Calculated properties

DFT (r2SCAN) predicts that the (10-11) surface of Zr8C5N3 in R-3m (ending in half a plane of Zr over C2N2) has a work function of 3.3 eV.
DFT (r2SCAN) predicts that the (110) surface of SnGeO4 in Cmmm (ending in O over Ge, from the bulk band edges) has an ionization energy of 8.0 eV.
r2SCAN with HSE06 band edges predicts that the point defect N_S in monoclinic SnGa4S7 in Pc, no. 7 (2a (0.22, 0.24, 0.93), allowed μi giving the lowest defect ΔHf) (remark: further charges may be stable) has a formation energy with Fermi level in mid gap of 1.48 eV.
DFT (r2SCAN) predicts that a (01-12)-oriented rhombohedral Co17Y2 surface in R-3m, no. 166 (terminated by half a layer of Co, with YCo beneath) has a work function of 3.9 eV.